Calculated properties

densified a-SiO₂, one Ne atom | rev-vdW-DF2 on r2SCAN+rVV10 geometries (remark: not checked against measurements; the glass is a bond-switching model) | barrier to permeation (highest point of the easiest path through the glass, relative to the free gas, median over 5 cells) 1.04 eV | barrier to diffusion (highest point of the easiest path through the glass, relative to the lowest site, median over 5 cells) 1.08 eV
cubic NiAl (space group Pm3̄m, cubic), relaxed (110)[001] shear, constant hydrostatic P = 8 GPa, stress and strain measured from the pressurized state | RPBE (remark: past the first instability in r2SCAN) | true shear stress (at 21% shear strain) 17.5 GPa | true shear stress (at 24.5% shear strain) 17.7 GPa | true shear stress (at 28% shear strain) 17.4 GPa | true shear stress (at 31.5% shear strain) 16.7 GPa